Calculated properties

Within rev-vdW-DF2, Al(C2H5)3 on the Al/Ni-terminated (110) surface of NiAl at an initial PF3 coverage of 2.1 nm⁻² (slab cell with a surface area of 0.94 nm²) (remark: this method missed its lab check on clean surfaces) is found to have an adsorption energy E_ads (negative = bound) of -1.11 eV and an adsorption energy difference from the bare surface (positive if weaker) of 0.09 eV.